Calculated properties

HSE gives a regular Si-Si bond near the interface of SiO2 on Si(001) under 1.5% biaxial compression (1.5 Å into Si from interface 1, site bonded to 1 O and 3 Si) (remark: one site in one model; shallow levels aren't counted; a lower state of another sort isn't counted) a stable charge across the gap of Si of 0.00 e.